Calculated properties

Formula  Symmetry  Case  Functional  Remark  Result
Sr₂ZrO₄  P4₂/ncm, no. 138  -  PBEsol  this method missed its lab check  calculated band gap 3.31 eV
wurtzite Al0.75Sc0.25N with La on 8.33% of the cation sites  -  (0001) film at 0% biaxial strain, one quasi-random Al32Sc12La4N48 cell  LDA  not checked against measurements  longitudinal sound speed along c at open circuit 8.28 km/s